DFT results

Na6BiF12 in P-1 | r²SCAN | bismuth 6s occupation number per atom: 0.9 | occupied Bi 6s band center relative to the valence band maximum: -9.81 eV | bismuth 6p occupation number per atom: 0.8 | occupied Bi 6p band center relative to the valence band maximum: -5.36 eV | fluorine 2p occupation number per atom: 5.6 | occupied F 2p band center relative to the valence band maximum: -2.20 eV
cubic ordered Hf0.75Zr0.25C in Pm-3m | HSE | calculated E_g: 0.00 eV
tetragonal IrPd3Sb4Sr2 in P-4m2 | r²SCAN | imaginary part of the interband dielectric function at 3 eV: 6.8 | imaginary part of the interband dielectric function at 5 eV: 7.7
orthorhombic AlLaPt in Pnma | r²SCAN | Al NQCC (absolute value): 4.11 MHz | highest ν_NQR(Al): 1.16 MHz
tetragonal CuGe4Pd3Sr2 in P-4m2 | r²SCAN | volume per atom: 19.6 A^3/atom
orthorhombic GaHfNb2 in Cmcm | r²SCAN | imaginary part of the interband dielectric function at 0.5 eV: 82 | imaginary part of the interband dielectric function at 0.75 eV: 66 | imaginary part of the interband dielectric function at 1 eV: 45 | imaginary part of the interband dielectric function at 1.25 eV: 33 | imaginary part of the interband dielectric function at 1.5 eV: 30 | imaginary part of the interband dielectric function at 2 eV: 23
rhombohedral Au2IrSc4Zn in R-3m | r²SCAN | real permittivity ε′ at 633 nm: -2.5 | imaginary permittivity ε″ at 633 nm: 11
monoclinic F2H4MnN2 in C2/m | HSE | calculated smallest direct band-gap energy E_g,dir: 3.16 eV